We ran HSE06 on r2SCAN geometries on an O atom (bonded to 4 In; 3.53 Å from the defect) at interstitial H (charge -1; as H on metal; nearest metals In at 1.8 Å, In at 2.2 Å, In at 2.8 Å, In at 3.4 Å and In at 3.5 Å) in amorphous In2O3 (remark: such values missed their lab check; a learned potential made the glass; usually not the lowest form at this charge) and found that its ¹⁷O quadrupolar coupling constant C_Q is 3.13 MHz.

When an O atom (bonded to 1 In, 1 Ga and 2 Zn; 3.28 Å from the defect) at interstitial H (charge -1; as H on metal; nearest metals Ga at 1.6 Å, Zn at 2.1 Å, Ga at 2.7 Å, Ga at 3.1 Å and Ga at 3.2 Å) in In-Ga-Zn oxide (amorphous, 1:2:1 metal atomic ratio) is calculated with HSE06 on r2SCAN geometries (remark: such values missed their lab check; a learned potential made the glass; usually not the lowest form at this charge; includes a lasting rearrangement of the glass; the sign means little, as η is near 1), the ¹⁷O quadrupolar coupling constant C_Q is -3.86 MHz.

We ran HSE06 on r2SCAN geometries on an O atom (bonded to 2 In and 2 Zn; 3.06 Å from the defect) at an O vacancy holding one H (charge +1; as H on metal; the missing O was bonded to 2 In, 1 Ga and 1 Zn; nearest metals In at 2.1 Å, Ga at 2.1 Å, In at 2.2 Å, Zn at 2.4 Å and Zn at 3.4 Å) in In-Ga-Zn oxide (amorphous, 4:1:1 metal atomic ratio) (remark: such values missed their lab check; a learned potential made the glass) and found that its ¹⁷O quadrupolar coupling constant C_Q is -1.40 MHz.

We ran HSE06 on r2SCAN geometries on an O atom (bonded to 2 In and 1 Ga at 1.86 to 2.14 Å) in InGaZnO4 (amorphous, low density, 4.75 g/cm³) (defect-free, quenched sample 7) (remark: such values missed their lab check; a learned potential made the glass) and found that its ¹⁷O quadrupolar coupling constant C_Q is 4.83 MHz.

We ran r²SCAN on an O atom (bonded to 2 In and 1 Ga at 1.81 to 2.20 Å) in amorphous In-Ga-Zn oxide (In:Ga:Zn = 10:1:1) (defect-free, quenched sample 4) (remark: such values missed their lab check; a learned potential made the glass) and found that its ¹⁷O quadrupolar coupling constant C_Q is 4.51 MHz and its η (EFG) is 0.44.

When an O atom (of a hydroxyl; neighbours Zn at 2.02 Å (which has 5 O), In at 2.29 Å (5 O), In at 2.34 Å (4 O); H at 0.985 Å; 0.99 Å from the defect) at interstitial H (charge -1; as a hydroxyl; nearest metals Zn at 2.4 Å, In at 2.5 Å, In at 2.5 Å, In at 2.6 Å and In at 2.9 Å) in In-Ga-Zn oxide (amorphous, 2:3:1 metal atomic ratio) is calculated with LAK on r2SCAN geometries (remark: such values missed their lab check; a learned potential made the glass; metals trap two of the electrons, and in HSE06 such forms are almost never as stable as charge +1; includes a lasting rearrangement of the glass), the ¹⁷O quadrupolar coupling constant C_Q is -5.25 MHz and the η (EFG) is 0.47.

When an O atom (bonded to 2 In and 2 Zn; to 2 In and 1 Zn without the defect; 3.15 Å from the defect) at an O vacancy holding one H (charge -1; as H on metal; the missing O was bonded to 2 In and 2 Zn; nearest metals In at 1.7 Å, Zn at 1.9 Å, Zn at 2.0 Å, Zn at 2.6 Å and Zn at 3.3 Å) in In-Ga-Zn oxide (amorphous, 1:1:2 metal atomic ratio) is calculated with HSE06 on r2SCAN geometries (remark: such values missed their lab check; a learned potential made the glass; it may ionize in a larger cell; metals trap two of the electrons, and in HSE06 such forms are almost never as stable as charge +1; includes a lasting rearrangement of the glass), the ¹⁷O quadrupolar coupling constant C_Q is -3.27 MHz.

When an O atom (bonded to 4 Zn; 3.97 Å from the defect) at an O vacancy (charge +2; the missing O was bonded to 4 Zn; nearest metals Zn at 2.1 Å, Zn at 2.5 Å, Zn at 2.6 Å, Zn at 2.7 Å and Zn at 3.7 Å) in amorphous In-Zn-O with In:Zn = 1:5 is calculated with r²SCAN (remark: such values missed their lab check; a learned potential made the glass; includes a lasting rearrangement of the glass), the ¹⁷O quadrupolar coupling constant C_Q is 2.54 MHz and the η (EFG) is 0.51.

We ran r²SCAN on an O atom (bonded to 3 In; 3.19 Å from the defect) at interstitial H (charge -1; as a hydroxyl; nearest metals In at 2.6 Å, In at 2.7 Å, In at 2.8 Å, In at 2.8 Å and Zn at 3.1 Å) in In-Ga-Zn oxide (amorphous, 4:2:3 metal atomic ratio) (remark: such values missed their lab check; a learned potential made the glass; it may ionize in a larger cell; metals trap two of the electrons, and in HSE06 such forms are almost never as stable as charge +1; includes a lasting rearrangement of the glass; the sign means little, as η is near 1) and found that its ¹⁷O quadrupolar coupling constant C_Q is 3.89 MHz and its η (EFG) is 0.94.

We ran HSE06 on r2SCAN geometries on an O atom (bonded to 3 In and 1 Zn; 3.03 Å from the defect) at interstitial H (charge +1; as a hydroxyl; nearest metals Zn at 2.4 Å, In at 2.5 Å, Zn at 2.6 Å, In at 2.7 Å and Zn at 2.7 Å) in amorphous In-Zn-O with In:Zn = 1:1 (remark: such values missed their lab check; a learned potential made the glass; includes a lasting rearrangement of the glass; the sign means little, as η is near 1) and found that its ¹⁷O quadrupolar coupling constant C_Q is -3.08 MHz.

When an O atom (bonded to 1 In and 2 Ga; 3.64 Å from the defect) at interstitial H (charge +1; as a hydroxyl; nearest metals In at 2.7 Å, In at 2.7 Å, In at 2.7 Å, Ga at 3.0 Å and In at 3.3 Å) in amorphous In-Ga-O with In:Ga = 1:1 is calculated with LAK on r2SCAN geometries (remark: such values missed their lab check; a learned potential made the glass), the ¹⁷O quadrupolar coupling constant C_Q is 5.12 MHz.

We ran LAK on r2SCAN geometries on an O atom (bonded to 3 Ga; 3.04 Å from the defect) at an O vacancy holding one H (charge +1; as H on metal; the missing O was bonded to 3 Ga; nearest metals Ga at 1.8 Å, Ga at 1.8 Å, Ga at 2.6 Å, Ga at 3.1 Å and Ga at 3.4 Å) in amorphous Ga2O3 (remark: such values missed their lab check; a learned potential made the glass) and found that its ¹⁷O quadrupolar coupling constant C_Q is 5.87 MHz.

We ran r2SCAN with semicore states on an O atom (bonded to 2 In, 1 Ga and 1 Zn at 1.90 to 2.25 Å) in In-Ga-Zn oxide (amorphous, 2:2:1 metal atomic ratio) (defect-free, quenched sample 1) (remark: such values missed their lab check; a learned potential made the glass) and found that its ¹⁷O quadrupolar coupling constant C_Q is -2.52 MHz.

When an O atom (bonded to 4 In; 2.98 Å from the defect) at an O vacancy (charge 0; the missing O was bonded to 3 In; nearest metals In at 1.9 Å, In at 1.9 Å, In at 2.0 Å, Ga at 3.5 Å and In at 3.8 Å) in In-Ga-Zn oxide (amorphous, 3:1:1 metal atomic ratio) is calculated with r²SCAN (remark: such values missed their lab check; a learned potential made the glass), the ¹⁷O quadrupolar coupling constant C_Q is 0.92 MHz and the η (EFG) is 0.45.

When an O atom (bonded to 1 In and 3 Zn at 1.89 to 2.30 Å) in In-Ga-Zn oxide (amorphous, 3:1:2 metal atomic ratio) (defect-free, quenched sample 2) is calculated with r2SCAN with semicore states (remark: such values missed their lab check; a learned potential made the glass), the ¹⁷O quadrupolar coupling constant C_Q is 2.03 MHz.

We ran r²SCAN on an O atom (bonded to 3 Ga at 1.85 to 1.97 Å) in In-Ga-Zn oxide (amorphous, 1:3:2 metal atomic ratio) (defect-free, quenched sample 3) (remark: such values missed their lab check; a learned potential made the glass) and found that its ¹⁷O quadrupolar coupling constant C_Q is 5.57 MHz and its η (EFG) is 0.50.

When an O atom (bonded to 1 In, 1 Ga and 1 Zn at 1.83 to 2.09 Å) (the lower in coupling of 2 such) in In-Ga-Zn oxide (amorphous, 1:3:6 metal atomic ratio) (defect-free, quenched sample 4) is calculated with r2SCAN with semicore states (remark: such values missed their lab check; a learned potential made the glass), the ¹⁷O quadrupolar coupling constant C_Q is 4.57 MHz.

When an O atom (bonded to 1 In and 3 Zn at 1.95 to 2.12 Å) in amorphous In-Ga-Zn oxide (In:Ga:Zn = 2:1:2) (defect-free, quenched sample 4) is calculated with HSE06 on r2SCAN geometries (remark: such values missed their lab check; a learned potential made the glass), the ¹⁷O quadrupolar coupling constant C_Q is 4.69 MHz.

We ran r2SCAN with semicore states on an O atom (bonded to 1 In and 3 Zn at 1.94 to 2.19 Å) in amorphous In-Zn-O with In:Zn = 1:3 (defect-free, quenched sample 3) (remark: such values missed their lab check; a learned potential made the glass; the sign means little, as η is near 1) and found that its ¹⁷O quadrupolar coupling constant C_Q is 1.05 MHz.

We ran HSE06 on r2SCAN geometries on an O atom (bonded to 2 Ga and 1 Zn; 3.07 Å from the defect) at interstitial H (charge -1; as a hydroxyl; nearest metals Zn at 2.6 Å, Zn at 2.6 Å, Zn at 2.6 Å, Zn at 2.7 Å and Zn at 2.7 Å) in amorphous Ga-Zn-O with Ga:Zn = 2:1 (remark: such values missed their lab check; a learned potential made the glass; metals trap two of the electrons, and in HSE06 such forms are almost never as stable as charge +1; includes a lasting rearrangement of the glass) and found that its ¹⁷O quadrupolar coupling constant C_Q is 5.61 MHz.

When an O atom (bonded to 3 In; to 4 In without the defect; 2.69 Å from the defect) at an O vacancy (charge 0; the missing O was bonded to 1 In, 1 Ga and 1 Zn; nearest metals Ga at 1.5 Å, Zn at 1.7 Å, In at 2.4 Å, Zn at 3.2 Å and In at 3.7 Å) in In-Ga-Zn oxide (amorphous, 5:1:6 metal atomic ratio) is calculated with r²SCAN (remark: such values missed their lab check; a learned potential made the glass), the ¹⁷O quadrupolar coupling constant C_Q is 5.14 MHz and the η (EFG) is 0.41.

We ran LAK on r2SCAN geometries on an O atom (bonded to 2 Ga and 2 Zn; to 2 Ga and 1 Zn without the defect; 2.80 Å from the defect) at an O vacancy holding one H (charge -1; as H on metal; the missing O was bonded to 1 In, 1 Ga and 2 Zn; nearest metals Zn at 1.6 Å, In at 1.6 Å, Zn at 2.1 Å, Zn at 2.4 Å and Ga at 2.9 Å) in In-Ga-Zn oxide (amorphous, 1:1:4 metal atomic ratio) (remark: such values missed their lab check; a learned potential made the glass; it may ionize in a larger cell; metals trap two of the electrons, and in HSE06 such forms are almost never as stable as charge +1) and found that its ¹⁷O quadrupolar coupling constant C_Q is 3.20 MHz.

We ran r²SCAN on an O atom (bonded to 1 Ga and 3 Zn; 2.83 Å from the defect) at interstitial H (charge -1; as H on metal; nearest metals Zn at 1.7 Å, Zn at 1.8 Å, Zn at 2.6 Å, Zn at 3.3 Å and Zn at 3.3 Å) in amorphous Ga-Zn oxide (Ga:Zn = 1:5) (remark: such values missed their lab check; a learned potential made the glass; usually not the lowest form at this charge) and found that its ¹⁷O quadrupolar coupling constant C_Q is 2.91 MHz and its η (EFG) is 0.86.

When an O atom (bonded to 3 Ga; 2.64 Å from the defect) at an O vacancy holding two H (charge 0; as two H on metals; the missing O was bonded to 1 In and 2 Ga; nearest metals Ga at 1.8 Å, In at 2.2 Å, Ga at 2.5 Å, Ga at 2.9 Å and Ga at 3.5 Å) in amorphous In-Ga-O with In:Ga = 3:1 is calculated with r²SCAN (remark: such values missed their lab check; a learned potential made the glass), the ¹⁷O quadrupolar coupling constant C_Q is 6.13 MHz and the η (EFG) is 0.25.

When an O atom (bonded to 1 In, 1 Ga and 1 Zn at 1.81 to 2.12 Å) in amorphous In-Ga-Zn oxide (In:Ga:Zn = 5:1:3) (defect-free, quenched sample 3) is calculated with LAK on r2SCAN geometries (remark: such values missed their lab check; a learned potential made the glass), the ¹⁷O quadrupolar coupling constant C_Q is 4.87 MHz.